Calculated properties

compound; symmetry; experiment; theory; formation energy per atom [eV atom⁻¹]
triclinic Cu2ZnSiTeS3; No. 1; -; r2SCAN+rVV10; -0.52
monoclinic Zr2NiP; No. 11; -; r2SCAN meta-GGA; -1.08
orthorhombic CsDy2Cu3S5; No. 63; -; r2SCAN+rVV10; -1.48
CaSbO2Cl; P21/m; -; r2SCAN+rVV10; -2.34
weberite-type calcium pyroantimonate; -; -; r2SCAN meta-GGA; -2.35
MnPdO4; P21/c; -; r2SCAN+U; -1.17
skutterudite CoAs3; Im-3; -; r2SCAN+rVV10; -0.31
petedunnite (CaZnSi2O6); -; -; PBE0; -2.75
tetragonal YIn(PO4)2; No. 119; -; r2SCAN meta-GGA; -2.75
(HI)(I2); P-1; -; r2SCAN+rVV10; 0.01
Ba3Ta2O8; R-3m; -; HSE06 hybrid DFT; -3.06
GdMgSn; I4/mmm; -; r2SCAN meta-GGA; -0.65
tetragonal Mn2Si; No. 139; -; OFR2; -0.30
rhombohedral ordered Ba0.5Sr0.5O; No. 166; -; r2SCAN meta-GGA; -2.85
tetragonal Ba3SrCa2Mo2O12; No. 115; -; r2SCAN meta-GGA; -2.94
triclinic Li2YS3; No. 2; -; r2SCAN meta-GGA; -1.70
orthorhombic gadolinium scandate; No. 62; -; r2SCAN meta-GGA; -3.81
orthorhombic TlMgPO4·6H2O; No. 31; -; r2SCAN+rVV10; -1.47
orthorhombic SrPd4Si; No. 62; -; r2SCAN meta-GGA; -0.69
CsCl-type CaHg; Pm-3m; formation enthalpy = -114 kJ/mol (298 K, Knudsen effusion mass spectrometry); revTPSS; -0.58
tetragonal SrAg9Al2; No. 141; -; r2SCAN meta-GGA; -0.12
tetragonal Sr4Nb3O10; No. 139; -; r2SCAN meta-GGA; -3.08
rhombohedral Hf4C3N; No. 166; -; r2SCAN meta-GGA; -1.34
Ba2(O2)F2; C2/m; -; r2SCAN+rVV10; -3.18